Computed values

Compound, Symmetry, System, Theory, Remark, Result
reaction NiO(tmeda)* → NiO* + tmeda* on Ni(111), -, tmeda: tetramethylethylenediamine, harmonic transition-state theory on rev-vdW-DF2, this method missed its lab check on barriers; the saddle has no imaginary mode on a rigid slab; DFT didn't follow the whole path, "log10 k_fwd (s⁻¹) at 200 °C -2.6; log10 k_fwd (s⁻¹) at 300 °C 0.2; log10 k_fwd (s⁻¹) at 400 °C 2.2; log10(k_rev/s⁻¹) at 300 °C, per site at unit coverages 10.2"
"C-doped InP (F-43m, 3.1×10²⁰ cm⁻³, 1.56% of In sites substituted)", -, "periodic array of neutral dopants, at the undoped r2SCAN+rVV10 lattice, site symmetry 3m, no spin-orbit coupling", TASK on r2SCAN geometries, not checked against measurements, calculated host Eg without dopants 1.835 eV
non-crystalline In-Zn oxide of metal composition In:Zn = 1:5, -, "O atom (bonded to 2 In and 2 Zn at 2.06 to 2.22 Å), defect-free, quenched sample 5", r2SCAN with semicore states, such values missed their lab check; a learned potential made the glass, ¹⁷O quadrupole coupling C_Q (eQV_zz/h) 3.74 MHz
interstitial H in amorphous Sn-Zn oxide (Sn:Zn = 1:2), -, "154-atom sample no. 3, Fermi level at the conduction band minimum, against ½H2", DD-PBE0, a learned potential made the glass; not checked against measurements; includes a lasting rearrangement of the glass, "E_form at the most stable site (OH beside 2 trapped e⁻, q = -1) -0.88 eV"
amorphous Ga-Zn oxide (Ga:Zn = 2:1), -, "Ga atom (bonded to 4 O; 3.61 Å from the defect) at an O vacancy holding one H (charge -1; as H on metal; the missing O was bonded to 2 Ga and 2 Zn; nearest metals Ga at 1.8 Å, Zn at 2.1 Å, Zn at 2.1 Å, Ga at 2.4 Å and Ga at 3.3 Å)", LAK on r2SCAN geometries, such values missed their lab check; a learned potential made the glass; metals trap two of the electrons; includes a lasting rearrangement of the glass, C_Q (e²qQ/h) of ⁷¹Ga 22.6 MHz
amorphous In-Ga-Zn-O (In:Ga:Zn = 3:1:1), -, "In atom (bonded to 6 O; 3.77 Å from the defect) at an O vacancy (charge 0; the missing O was bonded to 4 In; nearest metals In at 1.8 Å, In at 2.1 Å, In at 2.4 Å, In at 2.6 Å and In at 3.8 Å)", HSE06 on r2SCAN geometries, "such values missed their lab check, which had only other elements; a learned potential made the glass; the sign means little, as η is near 1", ¹¹⁵In NMR quadrupolar coupling parameter C_Q -164 MHz
"surface reaction CH2CCH_ads → CHCCH_ads + H_ads on TiN(100), N/Ti termination", -, -, r2SCAN+rVV10//rev-vdW-DF2, the same calculation in rev-vdW-DF2 missed its lab check, activation energy from the adsorbed reactant 1.92 eV
reaction Ni(iPr-amd)2(g) + 5/2 [AlH(CH3)2]2(g) → NiAl3(s) + 2 Al(iPr-amd)(CH3)2(g) + CH3(g) + 5 CH4(g), -, "iPr-amd: N,N'-diisopropylacetamidinate", optB88-vdW//rev-vdW-DF2, "this method missed its lab check, putting depositions too far uphill", reaction energy (electronic) -5.40 eV; Gibbs free energy of reaction at 200 °C and 1 bar partial pressure of each gas -7.61 eV; Gibbs free energy of reaction at 300 °C and 1 bar partial pressure of each gas -8.11 eV; Gibbs free energy of reaction at 400 °C and 1 bar partial pressure of each gas -8.58 eV
hydrogen-passivated Si(100)-2×1 surface with one H bonded to each dimer Si atom, -, "reaction Si-H* + ZrI4 → Si-ZrI3* + HI (ligand exchange on a hydrogen-ended surface), 1.18 nm² cell", transition-state theory on r2SCAN+rVV10, not checked against measurements, decadic logarithm of the rate of passage over the barrier (s⁻¹ per empty site) starting from gas at 1 Torr and 100 °C -16.3; decadic logarithm of the rate of passage over the barrier (s⁻¹ per empty site) starting from gas at 1 Torr and 200 °C -12.9; decadic logarithm of the rate of passage over the barrier (s⁻¹ per empty site) starting from gas at 1 Torr and 300 °C -10.7; decadic logarithm of the rate of passage over the barrier (s⁻¹ per empty site) starting from gas at 1 Torr and 400 °C -9.1; decadic logarithm of the unimolecular rate constant (s⁻¹) for reaction of the adsorbed complex at 100 °C -9.0; decadic logarithm of the unimolecular rate constant (s⁻¹) for reaction of the adsorbed complex at 200 °C -4.5
"MFM capacitor at V = 0 (film: Pca21 HfO2 (111), both electrodes: Ru (0001))", -, "6 cation planes thick, hcp Ru strained to fit the film, abrupt single-domain model, polarization counted from cubic fluorite, with 1/2 O added and 1/2 H added for each outermost cation at its top interface, polarized away from the top interface, planes counted from the interface that the polarization points away from", r2SCAN+rVV10, not checked against measurements, mean Bader charge per cation in cation plane 1 2.64 e; mean Bader charge per cation in cation plane 2 2.66 e; mean Bader charge per cation in cation plane 3 2.66 e; mean Bader charge per cation in cation plane 4 2.66 e; mean Bader charge per cation in cation plane 5 2.66 e; mean Bader charge per cation in cation plane 6 2.52 e
one fluorine atom introduced into the amorphous Ru80P20 structure, -, "in one cell, at the most stable site, with nearby atoms Ru 2.13, Ru 2.17, Ru 2.20, Ru 2.48, Ru 2.71 Å away, without zero-point energy", r2SCAN, not checked against measurements; a learned potential made the glass, lowest site solution energy per atom referenced to gaseous F2 -0.49 eV
4H-silicon carbide, -, "Cl_C–P_Si center, 4H polytype, charge 0, on the C site with 4 Si at 1.88 to 1.90 Å and the Si site with 4 C at 1.89 to 1.90 Å, atom: P with 3 C at 1.81 Å and 3 Si at 2.47 Å, part of the defect", r2SCAN ΔSCF, "such values missed their lab check, which had only other elements", P 2p BE shift referenced to the phosphorus-on-silicon defect with charge +1 -2.00 eV; initial-state P 2p binding-energy shift with respect to the P_Si defect with charge +1 -1.75 eV; final-state contribution to the P 2p core-level shift relative to P on the Si site in charge state +1 -0.25 eV
clean NiO(100), -, "etch step SF4(g) → F (on 1 Ni) + SF3 (on 2 Ni and 1 O), with the surface's Ni-O parted (SF4 breaking its S-F bond), 1.38 nm² cell", r2SCAN+rVV10, not checked against measurements; no Hubbard U, energy of the product relative to the separated reactants -0.76 eV
Au on Si's site near the interface of SiO2 on Si0.75Ge0.25(001) strained to Si, -, 3.6 Å into the Si0.75Ge0.25 from interface 1, r2SCAN, one site in one model; shallow levels aren't counted, charge state with minimum formation energy at the Si0.75Ge0.25 VBM 0.00 e; q (EF at Si0.75Ge0.25 CBM) -1 e
(CH3)2NNH2* dissociation into N(CH3)2* and NH2* on Ru(0001) with 9.8 preadsorbed NH per nm², -, 1.02 nm² cell, harmonic transition-state theory on optB88-vdW//rev-vdW-DF2, "the same calculation in rev-vdW-DF2 missed its lab check on clean surfaces' barriers; the layer rearranges into a higher form than its reference, and a lower one may exist; any barrier to entering the layer is left out; may be too fast, as any rise to the separated fragments isn't counted", "log10 of the reactive sticking coefficient at 300 °C, neglecting site blocking by the layer -5.0"
the transition state of the gas-phase protolysis Si(CH3)3(OCH3) + CH3OH → Si(CH3)2(OCH3)2 + CH4, -, singlet path, ωB97X-D3(BJ), -, r(Si–C) for the bond being broken 2.24 angstrom; MBO of the breaking Si–C bond 0.68; r(H–O) for the bond being broken 1.08 angstrom; MBO of the breaking H–O bond 0.62; length of the forming Si–O bond 1.88 angstrom; MBO of the forming Si–O bond 0.61
bixbyite yttrium oxide, -, "Si_Y–V_O center, charge -1, C1 symmetry, local vibrational mode: the 2nd highest of 2", r2SCAN, -, fractional contribution to the mode's kinetic energy from the larger contributor of 2 oxygen atoms 1.73 Å from the defect's silicon 0.33; fraction of the mode's kinetic energy on an O atom 1.73 Å from the defect's Si (smaller fraction of 2 such atoms) 0.31; proportion of the vibrational mode's kinetic energy localised on the silicon of the defect 0.22; vibration angle of the defect's Si atom from a ⟨111⟩ direction 10 deg
low-cristobalite SiO2(101) (single-silanol coverage: 4.9 nm⁻²), -, "band of the O-H stretch of weakly hydrogen-bonded OH bonded to Si (the lower in wavenumber of 2 such; 2 modes per cell) at the reacting site after the step Zn-O-H* + HfCl4 → Zn-O-HfCl3* + HCl (earlier: ZnMe2 binds at O-H and loses Me as CH4, then H2O replaces the grafted group's Me with OH, releasing CH4), 1.6 nm² cell", PBEsol, such values missed their lab check in r2SCAN+rVV10; the product may have lower forms, intensity-weighted mean harmonic frequency 3516 1/cm
"hydroxylated β-Ga2O3(010) (5.8 terminal OH/nm², 5.8 bridging OH/nm²)", -, "surface Ga atom (bonded to 4 O, and to O of the adsorbate; 1.9 Å below the adsorbate-free surface's top heavy atom) beside the adsorbed product of the step OH* + H2O2 → OOH* + H2O, coverage 0.73 per nm²", PBEsol ΔSCF on r2SCAN+rVV10 geometries, "its lab check passed, but had no case like this; its calibration, in a metal, may not carry over; the product may have lower forms", "Ga 2p3/2 core-level binding energy (CLBE, from the surface's pre-adsorption vacuum level, aligned to one measured peak) 1122.27 eV"
gaseous GaOF, -, name: fluorooxogallium, binary-encounter-Bethe (BEB) theory on Hartree-Fock orbitals with an ωB97M-V threshold, this method missed its lab check, peak electron-impact total ionization cross section (TICS) 5.48 Å²
adsorbed CH3N(CH)CHC(CH2)O on Ni–Si-terminated NiSi(010) (lattice constants ordered b < a < c), -, -, rev-vdW-DF2, this method missed its lab check, "E_form using CH4, NH3, H2O and H2 gases as references 4.25 eV"
amorphous In-Ga-Zn oxide (In:Ga:Zn = 3:2:1), -, "In atom (bonded to 6 O; 3.91 Å from the defect) at an O vacancy holding one H (charge -1; as H on metal; the missing O was bonded to 3 In; nearest metals In at 1.9 Å, In at 2.0 Å, In at 2.4 Å, In at 3.0 Å and Ga at 3.5 Å)", HSE06 on r2SCAN geometries, "such values missed their lab check, which had only other elements; a learned potential made the glass; metals trap two of the electrons, and in HSE06 such forms are almost never as stable as charge +1; the sign means little, as η is near 1", ¹¹⁵In NMR quadrupolar coupling parameter C_Q -136 MHz
the reaction SiCl4* → SiCl3* + Cl* on Si-terminated NiSi2(111) precovered with 5.2 CH2CHCH2 per nm², -, 1.15 nm² cell, rev-vdW-DF2, "this method missed its lab check on clean surfaces' barriers; the surface itself rearranges; the layer has a lower arrangement that the search missed; the search may have missed a lower arrangement of the layer; the barrier may be too low, as DFT didn't follow the whole path", activation energy from the adsorbed reactant 2.19 eV
first transition state for hydrolysis of the Si-Ge bond of the SiGe cluster model Si(GeH3)(SiH3)(OH)-GeH3 in aqueous solution, -, "3 further explicit waters, in pure water, direct path with no adduct; at this point: Si-O forms, Si-Ge breaks and 2 H transfers", ωB97M-V/SMD//B3LYP-D4, -, Wiberg bond index of the Si–Ge bond to the leaving group 0.46; IAO charge on the central Si atom 0.93 e; IAO charge on the leaving Ge -0.19 e; Wiberg index of the developing Si···O bond 0.52
ordered Hf0.5Zr0.5O2, Pc, "Sc_Hf–Sc_Hf center, polar orthorhombic phase, Hf and Zr in alternate (001) planes, charge -1, spin 1/2, about C1 symmetry, nucleus: Zr with 7 O at 2.04 to 2.25 Å, 2.25 Å from the atom with the most spin", DD-PBE0 on HSE06 geometries, this charge is never the stable one; the isotropic part lacks core polarization, ⁹¹Zr dipolar hyperfine term T (A∥ = a_iso + 2T) 0.28 MHz
gallium nitride, -, "point defect K_Ga, charge +1, spin 3/2, about Cs symmetry, nucleus: N with 4 Ga at 1.94 to 1.95 Å, 2.87 Å from the atom with the most spin, mean of 3 alike", HSE06, a state with opposed spins is lower; the ground state is unsure, ¹⁴N isotropic hyperfine coupling constant 1.70 MHz; dipolar hyperfine coupling T of ¹⁴N (A∥ = A_iso + 2T) 0.91 MHz; e²Qq/h (¹⁴N) 0.18 MHz; asymmetry parameter η 0.66; Voronoi spin population of the atom 0.047 electrons; s-orbital spin population in the atom's PAW sphere 0.002 electrons
"t-Hf0.5Zr0.5O2 (101) slab in vacuum (P42/nmc, 6 cation layers)", -, "indexed on a 3.6 × 3.6 × 5.2 Å cell, Hf and Zr in alternate planes, with 2 H2O taken up on each face, doped with 2 Y for Hf and 1 O vacancy per 45 Å² cell, dopants in the second cation layer at the face with the higher vacuum level before doping", PBEsol on r2SCAN+rVV10 geometries, not checked against measurements; sensitive to the arrangement of H, Δ(ΔE_vac) on doping (higher minus lower vacuum-level face of the undoped film) 0.40 eV
the aqueous cleavage of the Hf-O bond of Hf(OH)3-OHf(OH)3 (a cluster model of HfO2) by acid hydrolysis with H3O⁺, -, "2 further explicit waters, etchant at 1 mol/L, hydrolysis", r2SCAN-D4/SMD//B3LYP-D4, "this method missed its lab check; includes the metal's uptake of water; the metal may hold too few waters; forms with a further bridge, which can be much lower, were left out", Gibbs free energy of the reactant complex relative to the separated reactants at 25 °C -102.3 kJ/mol; free energy change from the separate reactants to the Hf-O bond-breaking transition state at 25 °C -49.4 kJ/mol; Gibbs free energy of the product complex relative to the separated reactants at 25 °C -60.4 kJ/mol
"Ge-doped GaSb (F-43m, 2.7×10²⁰ cm⁻³, 1.56% of Ga sites substituted)", -, "periodic array of neutral dopants, at the undoped r2SCAN+rVV10 lattice, no spin-orbit coupling", r2SCAN, the same calculation in HSE06 missed its lab check, "Burstein–Moss shift ΔEBM (undoped host, rigid bands, same electron concentration) 0.456 eV; optical effective mass m*_opt from rigidly filling the undoped host's conduction band with as many electrons 0.153 m_e; unscreened plasma energy of the undoped host in the rigid-band approximation at the same electron concentration 1.58 eV"
Rh in place of one Si atom 0.3 Å below the Si-terminated C49-TiSi2(021) surface, -, axes a < c < b, rev-vdW-DF2, this method missed its lab check on pure metals; the real surface would probably be partly covered by its own adatoms, formation energy of substitutional Rh on the Si site (referenced to the elemental solids) -0.07 eV; segregation energy E_seg with respect to the same type of site at a depth of 5.1 Å (negative if this site is favoured) -0.13 eV
bare RuO2(110), -, "ordered monolayer of the sulfonic acid C6H6O3S (R-SO3H → RSO3* + H*, R = phenyl, H* on a surface anion), 5.1 molecules per nm², 2 per cell", optB88-vdW on rev-vdW-DF2 geometries, "not checked against measurements; r2SCAN+rVV10's magnetism here may be an artefact; not every molecule is bonded to the surface; without spin, though the layer may be magnetic", energy of reaction per attached molecule starting from the unfunctionalised substrate and the gas (negative if downhill) -2.03 eV
Nb in place of one Mo atom 3.0 Å below the Mo(100) surface, -, -, rev-vdW-DF2, -, z(Nb) − z(top atoms of clean surface) -3.02 angstrom; off-centre displacement of the niobium atom 0.01 angstrom; r(Nb–nearest Mo) 2.74 angstrom; net charge on niobium (Bader partitioning) 0.61 e; largest atomic displacement in the host lattice 0.03 angstrom